Ag4Zn7Al4SnTe16 (P-4)
functional: HSEsol
energy of formation: -0.46 eV per atom

Zn3O2(CO3) (P-62m), nonmagnetic calculation
functional: r2SCAN+rVV10
energy of formation: -1.44 eV per atom

La3IrO6 (Ia-3)
functional: HSE06
energy of formation: -2.64 eV per atom

ruarsite (RuAsS) (P21/c)
functional: HSE06
energy of formation: -0.68 eV per atom

Fe3Co5 (Cmmm)
functional: r²SCAN
energy of formation: -0.15 eV per atom

Cs3Ti12N16 (R-3m)
functional: r²SCAN
energy of formation: -1.53 eV per atom

ZnBeSe2 (Pmn21)
functional: HSEsol
energy of formation: -0.88 eV per atom

Nb49Ge15 (P1), nonmagnetic calculation
functional: r²SCAN
energy of formation: -0.32 eV per atom

Pb2Sc5Zr2N6 (I4/mmm)
functional: r2SCAN+rVV10
energy of formation: -1.69 eV per atom

Ag3As2O7 (Pnma)
functional: r²SCAN
energy of formation: -0.84 eV per atom

GaTeBr (P3m1)
functional: r2SCAN+D4
energy of formation: -0.66 eV per atom

zinc-blende CuI
functional: r²SCAN
energy of formation: -0.19 eV per atom
experiment: formation enthalpy = -67.8 kJ/mol (marshite, 298 K)

LuAl26B54 (P6/mmm)
functional: PBEsol
energy of formation: -0.09 eV per atom

Sr6BeTh6F30 (R-3)
functional: r2SCAN+rVV10
energy of formation: -4.16 eV per atom

ilmenite-type ZnSiO3 (R-3)
functional: HSE06+D3
energy of formation: -2.35 eV per atom
experiment: ZnSiO3 (phase not stated): formation enthalpy = -306.95 kcal/mol (298 K)

Na3C6(BH4) (P-3m1), nonmagnetic calculation
functional: r2SCAN+rVV10
energy of formation: -0.16 eV per atom

MgZnTeSe (P3m1)
functional: HSE06
energy of formation: -1.01 eV per atom

Ba2AgSi3 (Fddd)
functional: r²SCAN
energy of formation: -0.52 eV per atom

CuAl4P7 (I41/a)
functional: r2SCAN+rVV10
energy of formation: -0.42 eV per atom

TlMo3Se3 (P6_3/m)
functional: r²SCAN
energy of formation: -0.59 eV per atom

Zn14InGa3O20 (P2_1/m)
functional: r²SCAN
energy of formation: -1.73 eV per atom

Mg3CrO4(SO4)2 (I4_1/amd)
functional: r²SCAN
energy of formation: -2.09 eV per atom

NbCoGa5 (P4/mmm)
functional: r²SCAN
energy of formation: -0.21 eV per atom

Na3GaSiO5 (Pna21)
functional: r²SCAN
energy of formation: -2.33 eV per atom